Calculations on Cu<sub>9</sub>Al<sub>3</sub>Si [P-43m] with r²SCAN, for the best-conducting or the mean polarisation (remark: above a zero of ε1 at 0.75 eV that is too damped to count) yield an energy of the first plasmon for the polarisation of highest conductivity or averaged over polarisations of 16.45 eV.